- shandite Sn2Ni3S2: r2SCAN magnetic moment per atom 0.00 μB per atom
- 6H-SiC: r2SCAN+rVV10 enthalpy of formation -0.32 eV per atom; vs experiment: formation enthalpy = -65.2 kJ/mol (6H, 298 K)
- Zr5Si2C2N6 (R-3m): r2SCAN enthalpy of formation -1.41 eV per atom
- BiRhSb (P2_1/c), (100)-oriented surface: r2SCAN+rVV10 surface energy σ 0.99 J m⁻²